{"formula": "an intermediate of the gas-phase ligand exchange Mo(CH3)3F3 + Al(CH3)3 → Mo(CH3)4F2 + Al(CH3)2F", "case": "singlet, with both the old and the new bonds", "xc": "ωB97X-D3(BJ)", "Al-F distance (bond that the reaction forms) [Å]": 1.76, "Al-F Mayer bond order (bond that the reaction forms)": 0.64}
{"formula": "the reactant complex of the gas-phase ligand exchange RuF5 + Al(CH3)2Cl → RuClF4 + Al(CH3)2F", "case": "quartet", "xc": "ωB97X-D3(BJ)", "Al-F distance (bond that the reaction forms) [Å]": 1.73, "Al-F Mayer bond order (bond that the reaction forms)": 0.72}
{"formula": "reactant adduct in the vapor-phase ligand-exchange step ReF6 + AlH3 → ReHF5 + AlH2F", "case": "spin multiplicity 2", "xc": "ωB97X-D3(BJ)", "Al-F distance (bond that the reaction forms) [Å]": 2.10, "Al-F Mayer bond order (bond that the reaction forms)": 0.22}
{"formula": "intermediate complex in the ligand exchange TiHF3 + AlH3 → TiH2F2 + AlH2F in the gas phase", "case": "S = 0, new bonds formed and old bonds not yet broken", "xc": "ωB97X-D3(BJ)", "Al-F distance (bond that the reaction forms) [Å]": 1.80, "Al-F Mayer bond order (bond that the reaction forms)": 0.61}